DFT results

We ran rev-vdW-DF2 on the (1 1 0) surface plane of Ir2Rh (P4/mmm, tetragonal) (7.6 Å thick layer) and found that its theoretical band gap is 0.00 eV.
We ran BLYP on a neutral Zn vacancy (5-fold site) in Ca2Zn3Ga4Sn (P-4m2) (30-atom cell, from the pure elements) (remark: doubtful: it includes the strain energy of another functional's geometry) and found that its formation energy is 0.47 eV.
We ran HSEsol on RbKCa2Sb2 (P4mm) and found that its hole mass (harmonic mean over directions) is 2.058 m_e.
We ran DFT (r2SCAN) on Zn-site Li in Y5Zn2Bi (I4/mcm, tetragonal) (1 of 8 replaced) and found that its substitution energy is 1.39 eV.
We ran hybrid DFT (HSE06) on In2Al3PAs4 (Imm2, orthorhombic) and found that its theoretical widest gap near the Fermi level is 1.851 eV and its theoretical gap between filled and empty levels is 1.851 eV.
When the (1 1 0) surface plane of SrCaZnAs2 (Cmc2_1, orthorhombic) (8.2 Å thick layer) is calculated with DFT (PBEsol), the electron affinity is 2.19 eV.
When RuInI6 (C2, monoclinic) is calculated with rev-vdW-DF2, the mean spacing of the layers is 6.481 Å.
When the (11-20) surface plane of TaV3Ga2C2 (P3m1, trigonal) (7.4 Å thick layer) is calculated with DFT (PBEsol), the surface energy is 2.94 J/m².